First-principles data

crystal & space group & method & remark & formation energy [eV per atom] & experiment \\
\hline
La₂PtGe & Amm2 & optB88-vdW & - & -1.05 & - \\
LuScGe2 & Amm2 & TPSS & - & -0.92 & - \\
Ba₃OSe₂ & P3̄m1 & GGA-PBEsol & - & -2.16 & - \\
CdZnAl4O8 & R3m & LDA & doubtful: it includes the strain energy of another functional's geometry & -2.77 & - \\
Y₃NiAl₅ & P6̄2m & SCAN & - & -0.63 & - \\
ZrTiSnS₆ & P3m1 & rVV10 & - & -1.19 & - \\
SrCa₂Ga₃ & P4/mmm & GGA-PBEsol & - & -0.42 & - \\
NaLiSO4 & I-4 & LDA & - & -2.21 & - \\
CuAu2PdIn & P3m1 & r²SCAN & doubtful: this method may have relaxed the cell to another structure than the given one & -0.10 & - \\
Cd3SeTe2 & C2/c & GGA-PBEsol & - & -0.32 & - \\
KAlSe₂O₈ & C2/m & r²SCAN+D3(BJ) & doubtful: it includes the strain energy of another functional's geometry & -1.53 & - \\
MgCo2Al3 & P4/mmm & MACE-MPA-0 (machine-learned potential) & - & -0.38 & - \\
AgInAu & Ima2 & PET-OMAD-S (machine-learned potential) & - & -0.08 & - \\
SrFeCoSi₂ & I4̄m2 & rSCAN & doubtful: it includes the strain energy of another functional's geometry & -0.35 & - \\
Ag₂SnH₆ & P3̄m1 & GGA-PBEsol & - & 0.43 & - \\
BeZn₂CdSeTe₃ & Pm & GGA-PBEsol & - & -0.41 & - \\
Na2Ag2Br3I & P4/mmm & LDA & - & -1.06 & - \\
BaSrAg2Te2F2 & P4mm & r²SCAN & - & -2.17 & - \\
Ta₂NbIr & Fm3̄m & rVV10 & - & -0.38 & - \\
Ti5Mo & P-3m1 & GGA-PBEsol & - & 0.01 & - \\
Ti3W5 & Im-3m & PET-MAD-S 1.6 (machine-learned potential) & - & -0.05 & - \\
RuPd & P3̄m1 & r²SCAN & - & 0.05 & - \\
LaTa₂Ru₃ & P4/mmm & GGA-PBEsol & - & -0.30 & - \\
ScIn2Te2S2 & Cm & r²SCAN+SOC & - & -0.92 & - \\
In2PbI6 & R3 & PET-OMat-S (machine-learned potential) & - & -0.66 & - \\
Ba₃Sc₂ZrS₅O₄ & P1 & MACE-MPA-0 (machine-learned potential) & - & -2.44 & - \\
Pd₂Si & R3̄m & optB86b-vdW & - & -0.58 & Pd2Si (P-62m): formation enthalpy -240.2 kJ/mol, or -0.8297 eV/atom \\
ordered Hf₀.₂₅Ti₀.₇₅P & Pm3̄m & LDA & - & -1.21 & - \\
ordered In₀.₅Al₀.₅Zr₃ & P4/mmm & HSE & - & -0.28 & - \\
Hf₄CN₃ & Cmmm & r²SCAN & - & -1.84 & - \\
SrCa₂As₂ & P3̄m1 & PET-OMat-S (machine-learned potential) & - & -1.17 & - \\
La₃Y₂Ta₂O₁₂ & Cm & GGA-PBEsol & - & -3.35 & - \\